Computed values

At the SCAN+rVV10 level, Pd7InSb2As2(100) in #12 (8.1 Å slab) shows a density of states within about 0.2 eV of the Fermi level of 0.362 states/eV per atom.